Computed values

| Crystal | Space group | System | Functional | Result |
|---|---|---|---|---|
| ZrI4 | P-43m | +2% biaxial strain in the (001) plane | DFT-LDA | E_strain 1.360 meV atom⁻¹; average in-plane stress (tensile positive) 0.284 GPa |
| OsBC | P-6m2 | in the MnBC lattice | DFT-LDA | calculated E_gap 0.00 eV |